a Mo vacancy near the interface of h-BN on monolayer MoS2, 3.1 Å into the monolayer MoS2 from interface 2, at a site bonded to 6 S by HSE06+D3(BJ) (remark: one site in one model; the carrier is trapped on other atoms nearby; not converged with the cell's size; a broken-symmetry spin state; this method missed its lab check) -> vertical level above valence band of monolayer MoS2 (charge +1 to 0) 0.18 eV, relaxation energy after the vertical transition (charge +1 to 0) 0.08 eV, vertical level above valence band of monolayer MoS2 (charge 0 to +1) 0.07 eV, relaxation energy after the vertical transition (charge 0 to +1) 0.03 eV, mass-weighted displacement ΔQ between the charge states (+1/0) 5.3 amu^½ Å
O dangling bond (backed by three Hf) near the interface of amorphous HfO2 on monolayer MoS2, in the amorphous HfO2, 1.5 Å away from interface 2 by HSE06+D3(BJ) (remark: one site in one model; a metastable level; this method missed its lab check) -> vertical level above valence band of monolayer MoS2 (charge 0 to -1) 2.08 eV, relaxation energy after the vertical transition (charge 0 to -1) 1.71 eV, mass-weighted displacement ΔQ between the charge states (0/-1) 5.2 amu^½ Å